[TASK] an O vacancy near the interface of orthorhombic Hf0.5Zr0.5O2(100) on amorphous SiO2, 0.6 Å into the amorphous SiO2 from interface 1, at a site bonded to 1 Hf + 1 Si (remark: one site in one model; includes a wider rearrangement of the stack; not converged with the cell's size; the same calculation in HSE06 missed its lab check): thermodynamic transition level (+2/0) with respect to the valence band maximum of orthorhombic Hf0.5Zr0.5O2 = 3.93 eV